Formula & Space group & Method & Remark & Result \\
\hline
ScPd$_{4}$Pt & Cmmm & r²SCAN & metallic, and in good metals electrons carry most of the heat & B/G 2.93; longitudinal speed of sound 4.66 km s⁻¹; S-wave velocity V$_{S}$ 2.26 km s⁻¹; mean sound velocity v$_{m}$ 2.54 km s⁻¹; Debye temperature (Θ$_{D}$) 303 K; minimum lattice thermal conductivity κ$_{min}$ 0.82 W/mK \\
BaYAuSi$_{3}$ & Fmmm & r²SCAN & - & colour parameter L* 74; a* 0.00; CIELAB b* 3; colour coordinate C* (CIELAB) 3 \\